HfCl₄ on fluorinated wurtzite ZnO(10-10), surface F density 11.9 × 10¹⁴ cm⁻², coverage 0.75 per nm², intact | r2SCAN+rVV10 (remark: the surface is metastable, as it has a lower form; at best metastable, as a reacted form is lower in r2SCAN+rVV10; a bond of the surface opens) | shortest bond from adsorbate Cl to surface Zn 2.41 Å | shortest bond from adsorbate Hf to surface F 2.09 Å | shortest bond from adsorbate Hf to surface O 2.08 Å | largest change in Hf-Cl bond length on adsorption 0.373 Å
AlMe2Cl adsorbed on bare zinc-blende ZnS(110), coverage 0.82 per nm², intact | r2SCAN+rVV10 | shortest bond from adsorbate Cl to surface Zn 2.41 Å | shortest bond from adsorbate Al to surface S 2.41 Å | largest change in Al-Cl bond length on adsorption 0.133 Å | largest change in Al-C bond length on adsorption 0.031 Å